DFT results

Neutral antisite nitrogen on the carbon sublattice in Ti5Al2CN2 (space group R-3m, No. 166) (40-atom cell, from the pure elements) was studied in PET-OMat-S (machine-learned potential), where its E_f equals -2.02 eV.
Within HSE06 hybrid DFT, a neutral Zn-on-Cd antisite (site 3 of 3) in Cd3ZnSSe3 (space group Pm) (32-atom cell, from the pure elements) is found to have an E_f of -0.10 eV.
Within DFT (PBEsol), a neutral selenium vacancy (next to 2 Nb and 1 Pd) in PdNb2S2Se4 (space group C2/m, No. 12) (27-atom cell, from the pure elements) (remark: doubtful: it includes the strain energy of another functional's geometry) is found to have an E_f of 2.47 eV.
Within r2SCAN+D3(BJ)-ATM, a neutral indium vacancy in AgInGeSe4 (space group I-4, No. 82) (35-atom cell, from the pure elements) is found to have an E_f of 3.80 eV.